r2SCAN+rVV10 gives Al1 As3 Ba3 in Cmce a bulk modulus of 42 GPa.
the study of a defect (r2SCAN, against HSE06's band edges) predicts that the point defect Ge_Se in monoclinic Ga2Se3 has a defect's formation energy in mid-gap, under the growth that favours it of 1.36 eV and a defect's formation energy in mid-gap on its cheapest site, under the growth that favours it of 1.36 eV.
DFT-r2SCAN predicts that the (102) surface of BaZnAsF in P4/nmm has an adsorption energy of whole H2 in r2SCAN of -0.09 eV.
DFT-r2SCAN predicts that Ir4 Sc5 Si10 in P4/mbm has a density of 6.80 g/cm³, an energy above competing phases of -10 meV/atom, a cohesive energy of 5.91 eV/atom and a states at Fermi level of 0.37 per eV per atom.
DFT-PBEsol gives Bi1 Sb1 Si1 Zn1 in R3m a shear modulus of 11 GPa and a Young's modulus of 30 GPa.
DFT-r2SCAN predicts that Ir1 Pt7 in Fm-3m has a density of 21.35 g/cm³, an energy above competing phases of 48 meV/atom, a cohesive energy of 5.79 eV/atom and a states at Fermi level of 1.80 per eV per atom.
DFT-HSE06 gives Bi15Mg32CrO72 in P3 a calculated band gap of 2.12 eV.
DFT-HSE06 predicts that Cu1 S3 Sb1 in P2_1/c has a calculated band gap of 1.60 eV.
DFT-r2SCAN gives Nb54 O1 in P4/mmm (no spin) a volume of 17.8 Å³ per atom.
RPA, on RPBE's structures predicts that Rh3 Sb1 Zn2(11-20) surface in P-3m1 has an adsorption energy of OH in the RPA of -0.03 eV, an adsorption energy of O in the RPA of 0.84 eV and an adsorption energy of O less that of OH in the RPA of 0.86 eV.
RPBE gives CuAl2-type FeGe2(110) surface an adsorption energy of H by RPBE of -0.16 eV, an adsorption energy of N by RPBE of 0.18 eV and an adsorption energy of H less that of N by RPBE of -0.338 eV.
DFT-r2SCAN predicts that L12 CoNi3(110) surface in Pm-3m has a surface energy of 2.50 J/m².